First-principles data

r2SCAN predicts that Al₃HfZn₂ [Cmmm] has a nearest neighbours (Zn–Al) of 2.76 Å and a nearest neighbours (Hf–Al) of 2.81 Å.
r2SCAN gives Ca3Cd3PdO8 [R-3m] a nearest neighbours (Pd–O) of 2.04 Å, a nearest neighbours (Ca–O) of 2.33 Å and a nearest neighbours (Cd–O) of 2.35 Å.
r2SCAN gives AuPd₂ [Immm] a nearest neighbours (Pd–Pd) of 2.80 Å and a nearest neighbours (Pd–Au) of 2.81 Å.
r2SCAN predicts that CuZnGa4 [I4/mcm] has a nearest neighbours (Cu–Zn) of 2.47 Å and a nearest neighbours (Cu–Ga) of 2.61 Å.
r2SCAN+U gives cubic double perovskite MnO₆Sr₂W a nearest neighbours (W–O) of 1.91 Å, a nearest neighbours (Mn–O) of 2.11 Å and a nearest neighbours (Sr–O) of 2.85 Å.
r2SCAN gives Pd₃Sr₂Zn₆ [P6̄2m] a nearest neighbours (Zn–Zn) of 2.54 Å, a nearest neighbours (Pd–Zn) of 2.55 Å and a nearest neighbours (Sr–Pd) of 3.19 Å.
r2SCAN predicts that CuIr₂La₂ [C2/c] has a nearest neighbours (Ir–Cu) of 2.59 Å and a nearest neighbours (La–Ir) of 2.92 Å.
r2SCAN predicts that AlCaIr₂Zr [I4̄m2] has a nearest neighbours (Ir–Ir) of 2.55 Å, a nearest neighbours (Ir–Al) of 2.63 Å, a nearest neighbours (Zr–Ir) of 2.63 Å and a nearest neighbours (Ca–Ir) of 3.24 Å.
r2SCAN gives NiOTi₃ [Cmcm] a nearest neighbours (Ti–O) of 2.10 Å and a nearest neighbours (Ti–Ni) of 2.48 Å.
r2SCAN gives ordered Hf₀.₈Zr₀.₂Zn [P4/mmm] a nearest neighbours (Hf–Zn) of 2.83 Å and a nearest neighbours (Zr–Zn) of 2.88 Å.
r2SCAN+rVV10 predicts that CeCl₂I₄K₂ [C2/m] has a nearest neighbours (Ce–Cl) of 2.60 Å, a nearest neighbours (Ce–I) of 3.01 Å and a nearest neighbours (K–Cl) of 3.15 Å.
r2SCAN+rVV10 predicts that Li₂MgO₆Se₂ [P3̄] has a nearest neighbours (Se–O) of 1.70 Å, a nearest neighbours (Li–O) of 1.91 Å and a nearest neighbours (Mg–O) of 2.09 Å.